Computed values

Calculations on Nb3Pd (space group Pm-3n) with r2SCAN yield a volume per atom of 17.3 Å^3/atom.